Computed values

InGaZnO4 with an amorphous structure, reaction Zn-O + CH3OH → Zn-OCH3 + H-O of one molecule with one Zn-O bond, one representative 1.95 Å bond forming angles of 93°, 93° and 127° at O, with 4 O ligands on the attacked Zn and 2 Zn and 2 In on the leaving O by PBE0-D3(BJ) on r2SCAN+rVV10 geometries (remark: a learned potential made the glass; the molecule falls apart with no barrier; the attacked bond doesn't fully break) => computed gap of the cell at Γ (in the product) 3.27 eV
4H-carborundum, complex formed by a vanadium-for-Si substitution and a C antisite on the Si site, 4H structure, charge state -1, defect point group C1 by DFT (r2SCAN) (remark: the defect has a further local mode, which wasn't calculated) => mean distance from C to 2 C neighbours (for the defect's C, 96-site cell, one k-point) 1.637 Å, net spin moment 2 μB
bare Ir(111), band of the antisymmetric deformation of GeH3 bonded to Ir (2 modes per cell) at the reacting site after the step GeH4 → GeH3* + H*, 1.0 nm² cell by rev-vdW-DF2 (remark: not checked against measurements; the product may have lower forms) => infrared intensity (per cell, field normal to the surface) 0.3 km/mol
NH2(a) → NH(a) + H(a) on the Al-terminated (10-11) face of Ni2Al3 by harmonic transition-state theory on optB88-vdW//rev-vdW-DF2 (remark: the same calculation in rev-vdW-DF2 missed its lab check on barriers) => log10 of the forward rate constant in s⁻¹ (200 °C) -1.1, log10 of the forward rate constant in s⁻¹ (300 °C) 1.4, log10 of the forward rate constant in s⁻¹ (400 °C) 3.2, log10 of the backward rate constant in s⁻¹ (300 °C, per site at unit coverages) -1.2
reaction 1/2 [RhCl(CO)2]2(g) + 1/12 B2H6(g) → Rh(s) + 1/6 BCl3(g) + 2 CO(g) + 1/2 HCl(g) by optB88-vdW//rev-vdW-DF2 (remark: this method missed its lab check, putting depositions too far uphill) => electronic reaction energy 1.45 eV, reaction free energy with each gas at 1 bar (200 °C) -0.07 eV, reaction free energy with each gas at 1 bar (300 °C) -0.36 eV, reaction free energy with each gas at 1 bar (400 °C) -0.64 eV
germanium, complex formed by a H interstitial defect and a Sn substitutional (H_i–Sn_Ge), at the measured lattice, charge 0, spin 1/2, about C3v symmetry, nucleus: Ge with 4 Ge at 2.45 Å, 4.11 Å from the atom with the most spin, mean of 3 alike by hybrid DFT (HSE06) (remark: this charge is never the stable one; sensitive to the k-mesh) => net spin on the atom (in its Voronoi cell) 0.021 electrons, net s spin on the atom (in its PAW sphere) 0.003 electrons, net p spin on the atom (in its PAW sphere) 0.010 electrons, net d spin on the atom (in its PAW sphere) 0.001 electrons
the aqueous cleavage of the Si-H bond of SiH2(GeH3)-H (a cluster model of SiGe) by water (helped by H3PO4), 3 further explicit waters, etchant at 1 mol/L, direct path with no adduct by B3LYP-D4/C-PCM (remark: this method missed its lab check) => Gibbs energy rise at 25 °C (between the two points that set ωB97M-V's barrier) 137.0 kJ/mol
bare Al(111) surface, C atom (bonded to H and 2 C, and to Al of the surface) of intact adsorbed CoCp(CO)2, adsorbate coverage of 0.91 per nm² by r2SCAN ΔSCF on r2SCAN+rVV10 geometries (remark: not checked against measurements; partly dissociated, with a bond stretched by over 18%) => core-level C 1s binding-energy shift (relative to C bonded to H, 2 C and Co in gaseous CoCp(CO)2, after adding the adsorbate-free surface's work function) -3.18 eV, initial-state part of the C 1s shift (relative to C bonded to H, 2 C and Co in gaseous CoCp(CO)2, after adding the adsorbate-free surface's work function) -0.95 eV, final-state (screening) part of the C 1s shift (relative to C bonded to H, 2 C and Co in gaseous CoCp(CO)2, after adding the adsorbate-free surface's work function) -2.23 eV
monoclinic HfO2 (P21/c), W on Hf's site next to interstitial O, charge -1, spin 1/2, about C1 symmetry, nucleus: O with 3 Hf at 2.17 to 2.27 Å and 1 W at 2.25 Å, 2.25 Å from the atom with the most spin by DD-PBE0 on HSE06 geometries => isotropic ¹⁷O hyperfine coupling a -1.68 MHz, axial ¹⁷O hyperfine coupling b (A∥ = a + 2b) -2.87 MHz, quadrupole coupling eQVzz/h of ¹⁷O -2.16 MHz, net spin on the atom (in its Voronoi cell) 0.024 electrons
amorphous In-Ga oxide (In:Ga = 1:5), O atom (bonded to 1 In and 2 Ga; to 1 In and 3 Ga without the defect; 2.90 Å from the defect) at an O vacancy holding one H (charge -1; as H on metal; the missing O was bonded to 3 Ga; nearest metals Ga at 2.0 Å, Ga at 2.2 Å, Ga at 2.2 Å, Ga at 3.4 Å and In at 3.5 Å) by HSE06 on r2SCAN geometries (remark: such values missed their lab check; a learned potential made the glass; it may ionize in a larger cell; metals trap two of the electrons, and in HSE06 such forms are almost never as stable as charge +1) => quadrupole coupling C_Q of ¹⁷O 3.72 MHz
gaseous Ti(OMe)4(AsH3), name: (arsine)tetramethoxotitanium by ωB97X-D3(BJ) => shortest Ti-O distance (center to ligand) 1.794 Å, longest Ti-O distance (center to ligand) 1.808 Å, Ti-As distance 3.446 Å, smallest As-Ti-O angle 61 degrees, largest As-Ti-O angle 166 degrees, smallest O-Ti-O angle 106 degrees
amorphous indium gallium zinc oxide with an atomic ratio of In:Ga:Zn = 3:1:1, O atom (bonded to 1 In and 3 Zn; 2.96 Å from the defect) at an O vacancy with one H 3.6 Å away (charge -1; as H on metal; the missing O was bonded to 2 In and 1 Zn; the metals nearest to the vacant site are In at 1.6 Å, In at 2.1 Å, In at 2.2 Å, Zn at 2.6 Å and Zn at 3.1 Å) by LAK on r2SCAN geometries (remark: such values missed their lab check; a learned potential made the glass; it may ionize in a larger cell; metals trap two of the electrons, and in HSE06 such forms are almost never as stable as charge +1) => quadrupole coupling C_Q of ¹⁷O -3.29 MHz